DFT results

With r2SCAN+rVV10 with HSE06 band edges, we obtain for a film of antimony(0001) on wurtzite-type aluminum nitride (11−20) an n-type barrier height of 3.27 eV.